r2SCAN meta-GGA predicts that AlAs (F-43m) (under a constant hydrostatic tension of 2 GPa, in shear on (111) along [11-2], other stresses relaxed, stress and strain counted from the hydrostatic state) has a distance between the Al-As neighbours that the load stretches most (at 38.5% shear strain) of 2.563 Å, a distance between the Al-As neighbours that the load stretches most (at 42% shear strain) of 2.575 Å, a distance between the Al-As neighbours that the load stretches most (at 45.5% shear strain) of 2.584 Å, a distance between the Al-As neighbours that the load stretches most (at 49% shear strain) of 2.594 Å and a distance between the Al-As neighbours that the load stretches most (at 52.5% shear strain) of 2.604 Å.